Task: estimate the HSE06 result for a pair made of a La dopant on a Zr site and an Al dopant on a Si site in ZrSiO₄ [I4₁/amd, no. 141] (remark: the host may rearrange around Al_Si–La_Zr(+1)).
Answer: binding energy Eb ((Al_{Si}–La_{Zr})[+] formed from Al_{Si}[+] + La_{Zr}[0], energy cost of separating the pair) 0.63 eV

Task: estimate the r2SCAN+rVV10 result for the (101) surface of V3(P2S6)2 [C2] (ending in half a plane of S over 2 P, half a plane of S and V3S8).
Answer: work function 5.65 eV